Within r2SCAN+rVV10, the reaction C5H7O2* + H2 → Hacac + H* at a full inhibitor layer of acetylacetone (enol) (bound by Hacac + OH* → C5H7O2* + H2O; 2.8 per nm²) on Cu2O(100) with a bridging OH density of 5.6 nm⁻², as a model of the native oxide on Cu (simulation cell cross-section 1.43 nm²) is found to have a length of the new H-Cu bond in the product of 1.57 Å.